We ran PET-OMat-S (machine-learned potential) on the (110) facet of Ti2Ga3 [P4/m, tetragonal] (13.2 Å film) and found that its surface energy σ is 1.8 J/m².

When In10Sn4Bi [I4/m, tetragonal] is calculated with PET-MAD-S 1.6 (machine-learned potential), the average volume per atom is 31 Å3/atom.